First-principles data

Crystal & Case & Functional & Remark & Initial-state contribution to the O 1s binding energy shift from the average over O atoms in the defect-free film [eV] & O 1s BE shift (initial state only, same atom, defective minus pristine) [eV] \\
\hline
amorphous InGaZnO4 & O atom (bonded to 3 In; 3.43 Å from the defect) at an O vacancy holding two H (charge +2; as one H on metal and a hydroxyl; the missing O was bonded to 1 In, 1 Ga and 1 Zn; nearest metals Zn at 1.9 Å, Ga at 2.0 Å, In at 2.5 Å, Ga at 2.7 Å and Ga at 3.1 Å) & DFT (r2SCAN) & not checked against measurements; a learned potential made the glass; without the cell's charged background, about 0.2 eV higher per unit of positive charge; with the core hole its sign may differ & -0.46 & 0.07 \\